compound & symmetry & case & method & lattice thermal cond. κ$_{latt}$ ∥ c (T = 100 K, HSE06, Boltzmann eq.) [W/m·K] \\
\hline
MgGeAs$_{2}$ & I-42d & temperature: 100 & HSE06 & 69.54 \\